Computed values

Calculations on Mg2CdSc6Ga3 (Cmmm) with r2SCAN meta-GGA yield a density of states within about 0.4 eV of the Fermi energy of 0.656 states/eV per atom.

Calculations on Cr3Si-type Mo3Sn with r2SCAN-L yield a density of states within about 0.4 eV of the Fermi energy of 0.611 states/eV per atom.

Calculations on HfZr3STe7 (P3m1) with SCAN+rVV10 yield a density of states within about 0.4 eV of the Fermi energy of 0.269 states/eV per atom.

With r2SCAN meta-GGA, we obtain for Pd6HfSn (Fm-3m) a density of states within about 0.4 eV of the Fermi energy of 0.184 states/eV per atom, a G_VRH of 78.09 GPa, a Young's modulus (Voigt–Reuss–Hill average) of 205.3 GPa, a largest normal-mode wavenumber at the simulation cell's Brillouin-zone center of 219.6 cm⁻¹, a mixing energy relative to Pd3Sn and Pd3Hf in the Pm-3m structure of 17.30 meV per atom and a Poisson's ratio (Voigt–Reuss–Hill average) of 0.315.